DFT results

r2SCAN+rVV10 shifted to the HSE06 gap predicts that C15H10BrFO2S (P-1) has a RI (long-wavelength limit) of 1.89, a high-frequency dielectric constant ε$_∞$ of 3.57, a refractive index at a wavelength of 589 nm of 1.98, a long-wavelength birefringence of 0.532, a birefringence Δn at 589 nm of 0.663 and an Abbe number (ν$_d$) of 12.
r2SCAN shifted to the HSE06 gap predicts that NaZnSc(SO$_4$)$_3$ (No. 161) has a RI (long-wavelength limit) of 1.59, a high-frequency dielectric constant ε$_∞$ of 2.53, a refractive index at a wavelength of 589 nm of 1.60, a long-wavelength birefringence of 0.009, a birefringence Δn at 589 nm of 0.009 and an Abbe number (ν$_d$) of 64.
r2SCAN shifted to the HSE06 gap + SOC predicts that Pb$_4$SnF$_{10}$ (No. 166) has a RI (long-wavelength limit) of 1.85, a high-frequency dielectric constant ε$_∞$ of 3.44, a refractive index at a wavelength of 589 nm of 1.90, a long-wavelength birefringence of 0.001, a birefringence Δn at 589 nm of 0.001 and an Abbe number (ν$_d$) of 27.
r2SCAN+rVV10 shifted to the HSE06 gap gives Cs2SrZn2S4 (C2/m) a RI (long-wavelength limit) of 2.08, a high-frequency dielectric constant ε$_∞$ of 4.33, a refractive index at a wavelength of 589 nm of 2.15, a long-wavelength birefringence of 0.052, a birefringence Δn at 589 nm of 0.058 and an Abbe number (ν$_d$) of 20.
r2SCAN+rVV10 shifted to the HSE06 gap gives Cs4NpO5 (I4) a RI (long-wavelength limit) of 1.82, a high-frequency dielectric constant ε$_∞$ of 3.33, a refractive index at a wavelength of 589 nm of 1.86, a long-wavelength birefringence of 0.084, a birefringence Δn at 589 nm of 0.087 and an Abbe number (ν$_d$) of 36.
r2SCAN shifted to the HSE06 gap + SOC predicts that BiIrBr$_6$ (No. 5) has a RI (long-wavelength limit) of 2.31, a high-frequency dielectric constant ε$_∞$ of 5.34, a refractive index at a wavelength of 589 nm of 2.54, a long-wavelength birefringence of 0.133, a birefringence Δn at 589 nm of 0.223 and a threshold energy for direct absorption of 1 per micrometer of 2.37 eV.
r2SCAN+U shifted to the HSE06 gap predicts that MoP$_2$O$_7$ (No. 4) has a RI (long-wavelength limit) of 1.79, a high-frequency dielectric constant ε$_∞$ of 3.20, a refractive index at a wavelength of 589 nm of 2.03, a long-wavelength birefringence of 0.119, a birefringence Δn at 589 nm of 0.389 and a threshold energy for direct absorption of 1 per micrometer of 2.13 eV.
r2SCAN shifted to the HSE06 gap gives strontium gallate (No. 122) a RI (long-wavelength limit) of 1.80, a high-frequency dielectric constant ε$_∞$ of 3.22, a refractive index at a wavelength of 589 nm of 1.82, a long-wavelength birefringence of 0.007, a birefringence Δn at 589 nm of 0.007 and an Abbe number (ν$_d$) of 41.